When reacted WOCl4 (split into Cl2OW (on Al and O) and 2 × Cl (on Al)) on bare α-Al2O3(0001) (coverage 0.73 per nm²) is calculated with r2SCAN on r2SCAN+rVV10 geometries (remark: other products may be lower), the shift of the vacuum level by the adsorbate (relative to the adsorbate-free surface) is 1.15 eV.

When intact adsorbed BH3 on α-cristobalite SiO₂(101) surface with 2.4 OSi(CH3)3 and 2.4 OH groups per nm² (coverage 0.61 per nm²) is calculated with r2SCAN on r2SCAN+rVV10 geometries (remark: one of several forms of this termination; at best metastable, as a reacted form is lower), the shift of the vacuum level by the adsorbate (relative to the adsorbate-free surface) is 0.26 eV.